Calculated properties

compound  symmetry  functional  theoretical energy band gap [eV]
potassium magnesium tin chloride K2MgSnCl6  P21/c, No. 14  r2SCAN+rVV10  3.7